| Crystal | Symmetry | Method | Vibrational free energy at 50 K [meV per atom] | Vibrational free energy at 100 K [meV per atom] | Vibrational free energy at 200 K [meV per atom] | Vibrational free energy at 298 K [meV per atom] | Vibrational free energy at 600 K [meV per atom] | Vibrational free energy at 1000 K [meV per atom] |
|---|---|---|---|---|---|---|---|---|
| Al10V | Fd-3m | r2SCAN | 46 | 44 | 33 | 12 | -92 | -288 |
| TiCoTeO6 | P-31c | r2SCAN+U | 73 | 72 | 65 | 51 | -27 | -185 |
| gallium(II) telluride | R-3m | r2SCAN+rVV10 | 24 | 17 | -9 | -46 | -203 | -471 |
| AlBa3O4 | Pnma | r2SCAN | 50 | 46 | 30 | 4 | -113 | -326 |
| ScYSi2O7 | C2 | r2SCAN | 86 | 85 | 79 | 66 | -5 | -153 |
| ZnAlON | Pca21 | r2SCAN | 78 | 77 | 69 | 55 | -23 | -180 |
| PtMgCa | Pnma | r2SCAN | 29 | 24 | 3 | -29 | -171 | -418 |
| Sc3SiSe2 | C2/c | r2SCAN | 36 | 34 | 18 | -7 | -128 | -347 |